DFT results

compound & symmetry & theory & result \\
\hline
Ba3In2O5Cl2 & I4/mmm & r2SCAN+rVV10 & mass density 5.88 g cm⁻³; energy relative to competing phases -8 meV/atom; cohesion energy 5.00 eV/atom \\
Ti2W2Al2C5 & P-6m2 & PBEsol & magnetization M 0.00 μB/atom \\
Sn2GeTe2Se & P3m1 & r2SCAN+rVV10 & formation energy from the elements -0.24 eV/atom \\
HgTh(AsO4)2 & I-4m2 & r2SCAN with spin-orbit coupling & valence-band-edge spin splitting calculated with r²SCAN 6 meV; Rashba parameter at the VBM (r2SCAN) 0.16 eV Å; fraction of the valence-band-edge spin texture along a single axis (r2SCAN) 53 %; overall weight of one spin axis in the VB-edge spin texture with the r2SCAN meta-GGA 50 %; CB-edge spin splitting Δc from r2SCAN 0.000 meV \\
surface layer doped with phosphorus (3×10¹⁹ cm⁻³, initially 25 nm deep) in silicon with 3×10¹⁷ cm⁻³ background boron after 6 s of diffusion at 1050 °C & - & PBEsol & sheet resistance Rsq 1010 Ω/sq; surface concentration of electrically active dopant 3.00 10¹⁹ cm⁻³ \\
TlVO3 & Pbcm & r2SCAN+rVV10 & formation energy from the elements -2.12 eV/atom \\
CsThAu4 & P6/mmm & r2SCAN & mass density 11.13 g cm⁻³; energy relative to competing phases 44 meV/atom; cohesion energy 3.93 eV/atom; Fermi-level density of states 0.42 per eV per atom \\
LiMgHfPd (001) surface & P4/nmm & RPBE & Ea(N2(g) dissociative adsorption, RPBE) 1.12 eV; RPBE energy barrier for N2 dissociation from the molecularly adsorbed state 1.57 eV; DFT-RPBE transition state energy for dissociative chemisorption of N2 1.12 eV; ΔE_ads of undissociated N2 at the RPBE level -0.45 eV \\
NbO2Cl (niobium dioxide chloride) & P21/m & r2SCAN+D4 & mass density 4.12 g cm⁻³; energy relative to competing phases 18 meV/atom \\
Ba2RhTaO6 (100) surface & Fm-3m & r2SCAN & surface energy per unit area 1.33 J/m2 \\
F–Si(NH)–O–Si(O)–OCH3 dimers & - & PBE & strain plus steric repulsion energy 1.20 eV per dimer; IP 4.61 eV \\
Si: the Si(001) surface with 1 Cl, 3 Ge and 2 Si added, structure c558c4 & - & PBEsol & net change in energy since the start -1.61 eV \\